DFT results

At the vdW-DF2 level, BrCl5Ni3 (space group Cm, monoclinic) shows a net moment of 0.67 μB/atom.
At the LDA level, a (100)-cut slab of Ag2Y3 (about 8 Å thick) shows a work function of 3.61 eV.